DFT results

1. oxygen on a monolayer of Co on Co on Cu(111): BEEF-vdW (VASP, free layers: 3, k points: 12, layers: 6) adsorption energy ΔE_O at θ = 1/4 ML -2.46 eV
2. oxygen adsorbed on a Sc bilayer on Zr(0001): BEEF-vdW (Quantum ESPRESSO, free layers: 3, k points: 12, layers: 6) adsorption energy ΔE_O at θ = 1/4 ML -6.20 eV
3. O adlayer on a monolayer Ni film on Cu(111) under an imposed strain of +2%: the mean of r2SCAN and BEEF-vdW adsorption energy ΔE_O at θ = 1/4 ML -2.70 eV, energy of surface–subsurface layer interchange in the presence of chemisorbed O 0.36 eV per atom
4. oxygen on a monolayer of Ru on Pt(111): BEEF-vdW (Quantum ESPRESSO, free layers: 2, k points: 12, layers: 4) adsorption energy ΔE_O at θ = 1/4 ML -2.99 eV
5. oxygen on a monolayer of Pd on Pt(111): RPA (VASP, free layers: 2, k points: 12, layers: 4) adsorption energy ΔE_O at θ = 1/4 ML -1.25 eV, differential O adsorption energy from 1/4 to 1/2 ML -0.66 eV
6. O on Zr–Hf–Zr(0001) under -1.3% strain: HSE06 (VASP, free layers: 2, k points: 12, layers: 4) adsorption energy ΔE_O at θ = 1/4 ML -6.09 eV, ΔΦ at 1/4 ML -0.34 eV
7. O on Os–Rh–Os(0001) under +4% strain: the mean of r2SCAN and BEEF-vdW adsorption energy ΔE_O at θ = 1/4 ML -3.13 eV, perpendicular O vibrational frequency at 1/4 ML 443 1/cm, energy of surface–subsurface layer interchange in the presence of chemisorbed O -0.17 eV per atom
8. oxygen on a monolayer of Co on Ni(111) at +1% strain: RPA (VASP, k points: 16) adsorption energy ΔE_O at θ = 1/4 ML -2.56 eV
9. oxygen on the (110) face of iron with a layer of cobalt just beneath the top atomic layer: the mean of r2SCAN and BEEF-vdW adsorption energy ΔE_O at θ = 1/4 ML -3.31 eV, perpendicular O vibrational frequency at 1/4 ML 460 1/cm, energy of surface–subsurface layer interchange in the presence of chemisorbed O 0.24 eV per atom
10. O on the Ru(0001)-supported Pd monolayer with an interlayer of Rh: BEEF-vdW (VASP, free layers: 2, k points: 12, layers: 4) adsorption energy ΔE_O at θ = 1/4 ML -0.67 eV, ΔΦ at 1/4 ML 0.83 eV
11. O adlayer on a monolayer Tc film on Re(0001) under an imposed strain of -2%: HSE06 (our DFT code, free layers: 2, k points: 12, layers: 4) adsorption energy ΔE_O at θ = 1/4 ML -3.64 eV, differential O adsorption energy from 1/4 to 1/2 ML -3.23 eV, ΔΦ at 1/4 ML 0.41 eV
12. oxygen on a monolayer of Re on Ir on Pd(111) at -4.9% strain: PET-MAD (a learned potential) adsorption energy ΔE_O at θ = 1/4 ML -3.74 eV, differential O adsorption energy from 1/4 to 1/2 ML -3.82 eV, adsorption energy of oxygen on increasing the coverage from 1/2 to 1 ML -3.48 eV, perpendicular O vibrational frequency at 1/4 ML 555 1/cm
13. oxygen on the (111) face of palladium subjected to +10% strain: r2SCAN (VASP, four layers) adsorption energy ΔE_O at θ = 1/4 ML -1.67 eV, ΔΦ at 1/4 ML 0.57 eV
14. O adsorbed on monolayer Re on Os/Pt(111) under +2% strain: BEEF-vdW (VASP, free layers: 2, k points: 18, layers: 4) adsorption energy ΔE_O at θ = 1/4 ML -3.58 eV, ΔΦ at 1/4 ML 0.00 eV
15. oxygen on the (111) face of copper subjected to +2% strain: the mean of r2SCAN and BEEF-vdW adsorption energy ΔE_O at θ = 1/4 ML -1.64 eV, differential O adsorption energy from 1/4 to 1/2 ML -0.39 eV, adsorption energy of oxygen on increasing the coverage from 1/2 to 1 ML 1.01 eV, ΔΦ at 1/4 ML 1.01 eV, perpendicular O vibrational frequency at 1/4 ML 440 1/cm, energy of surface–subsurface layer interchange in the presence of chemisorbed O 0.00 eV per atom
16. oxygen on the (0001) face of yttrium subjected to +2% strain: r2SCAN (our DFT code, four layers) adsorption energy ΔE_O at θ = 1/4 ML -6.73 eV